| Compound | Space group | Theory | Result |
|---|---|---|---|
| monoclinic Ac4AgO7 | C2/m | r2SCAN meta-GGA | distance between the nearest silver and oxygen atoms 2.11 Å; distance between the nearest actinium and oxygen atoms 2.39 Å |
| trigonal BiAlTaO6 | P312 | r2SCAN meta-GGA | real permittivity ε′ at 633 nm 5.2; ε2 at 633 nm 4.1 |